DFT results

Task: estimate the PET-OMAD-S (machine-learned potential) result for CdAlGaS4 in I-4.
Answer: bulk modulus K 41 GPa

Task: estimate the PBEsol result for WGeSi in I4mm.
Answer: bulk modulus K 211 GPa

Q: What does PBE give for In in I4/mmm?
A: The bulk modulus K is 35 GPa.
Measurements on it find a bulk modulus of 41.1 GPa (tetragonal, 298 K).

Q: What does PBEsol give for BaSr3N2Br2 in Pm?
A: The bulk modulus K is 48 GPa.

Task: estimate the PBEsol result for HfMoN2 in P-6m2.
Answer: bulk modulus K 312 GPa

Q: What does PBEsol give for ScInN2 in R3m?
A: The bulk modulus K is 142 GPa.

Task: estimate the PBEsol result for full-Heusler TiNi2Sn.
Answer: bulk modulus K 174 GPa

Q: What does PBEsol give for TiAl3-type TlPd3?
A: The bulk modulus K is 166 GPa.

Q: What does PBEsol give for CdAg in Pm-3m (on the lattice of MgAg)?
A: The bulk modulus K is 113 GPa.

Q: What does PBEsol give for ThCr2Si2-type SrCo2Si2 in I4/mmm?
A: The bulk modulus K is 89 GPa.

Q: What does PBEsol give for AlB2-type NbB2 in P6/mmm?
A: The bulk modulus K is 303 GPa.

Task: estimate the PBEsol result for chalcopyrite AgInS2 in I-42d.
Answer: bulk modulus K 63 GPa
Experimentally, it has a bulk modulus of 54.1 GPa (chalcopyrite).